At the RPBE//rev-vdW-DF2 level, the surface dissociation step SiFN(CH3)2* + * → SiN(CH3)2* + F* on Co/Si-terminated CoSi(100) (remark: not checked against measurements) shows a surface reaction energy ΔE, each adsorbate in its own cell of 0.56 eV. According to optB88-vdW//rev-vdW-DF2, the dissociation of adsorbed SiHF3 into adsorbed SiF3 and H on Ir(211) (remark: not checked against measurements) has a surface reaction energy ΔE, each adsorbate in its own cell of -1.71 eV. According to r²SCAN+rVV10, the reaction O-H* + Hf(MeCp)2Me(OMe) → O-Hf(MeCp)2Me* + MeOH (Hf(MeCp)2Me(OMe) = methoxo(methyl)bis(methylcyclopentadienyl)hafnium) on Cu2O(100) surface bearing 5.6 bridging OH groups per nm², representing the native oxide of copper (1.43 nm² cell) (remark: not checked against measurements) has a ΔE_rxn (separated reactants → adsorbed products) of -0.99 eV, a ΔE_rxn (separated reactants → separated products) of -0.63 eV and a by-product desorption energy of 0.36 eV. At the rev-vdW-DF2 level, the reaction SiH3F* → SiH2F* + H* on Ni-terminated δ-Ni2Si(100) (axes b < a < c) (remark: not checked against measurements) shows a surface reaction energy ΔE, each adsorbate in its own cell of -0.37 eV. At the rev-vdW-DF2 level, the reaction NH3* + F* → NH2* + HF* on Ru(0001) precovered with 5.9 N per nm² (1.02 nm² cell) (remark: not checked against measurements) shows a surface reaction energy ΔE, each adsorbate in its own cell of 0.73 eV. At the r²SCAN on r²SCAN+rVV10 geometries level, the reaction Si-C + HF → Si-F + H-C of one molecule with one Si-C bond in amorphous Si42C10O64 cell representing H-free SiOC with 9 at.% C (at one 1.97 Å bond picked for a low transition state, with the attacked Si bonded to 2 O and 2 C, and the leaving C to 4 Si at angles of 84°, 104° and 129° to the bond) (remark: the same calculation in r2SCAN+rVV10 missed its lab check on reaction energies; the glass is a bond-switching model) shows an energy of the product minus that of the free molecule plus the empty glass of -0.72 eV. At the optB88-vdW//rev-vdW-DF2 level, AlCl2F(ads) → AlCl2(ads) + F(ads) on Al-terminated γ-TiAl(110) (remark: this method puts whole depositions too far uphill) shows a surface reaction energy ΔE, each adsorbate in its own cell of 0.41 eV. At the rev-vdW-DF2 level, the dissociation of adsorbed MoO(OH)Br2 into adsorbed MoO2Br2 and H on Mo(111) (remark: this method puts whole depositions too far uphill) shows a surface reaction energy ΔE, each adsorbate in its own cell of -0.91 eV. At the RPBE//rev-vdW-DF2 level, Al(CH3CH(CH2)CH3)Cl2* → AlCl2* + CH3CH(CH2)CH3* on the Al-terminated Al3Ti(110) surface (remark: this method puts whole depositions too far uphill) shows a surface reaction energy ΔE, each adsorbate in its own cell of 0.17 eV. At the r²SCAN+rVV10//rev-vdW-DF2 level, the reaction Mo(HCl)NCl* → MoNCl* + HCl* on Mo/N-terminated β-Mo2N(001) (remark: this method puts whole depositions too far uphill) shows a surface reaction energy ΔE, each adsorbate in its own cell of -0.15 eV. At the HSE06-D3(BJ)//r²SCAN+rVV10 level, the reaction AlMe3 → AlMe2* + Me* (AlMe3 = trimethylaluminium) at a full inhibitor layer of aniline (bound by aniline + OH* → C6H6N* + H2O; 4.5 per nm²) on amorphous Al2O3 with 7.2 OH per nm² (1.11 nm² cell) (remark: not checked against measurements; in the adsorbed product the ligand only bridges to the surface; one patch of a glass that a learned potential made; the slab has a lower form) shows a ΔE_rxn (separated reactants → adsorbed products) of 1.37 eV. According to HSE06-D3(BJ)//r²SCAN+rVV10, the reaction O-H* + MoO2Cl2 → O-MoO2Cl* + HCl at a full inhibitor layer of bis(dimethylamino)dimethylsilane (bound by SiMe2(NMe2)2 + H* → SiC4H12N* + C2H7N; 2.0 per nm²) on β-phase Si3N4(0001) covered by 6.0 OH and 6.0 NH per nm² (1.50 nm² cell) (remark: not checked against measurements; the slab has a lower form) has a ΔE_rxn (separated reactants → adsorbed products) of 0.22 eV and a ΔE_rxn (separated reactants → separated products) of 0.51 eV.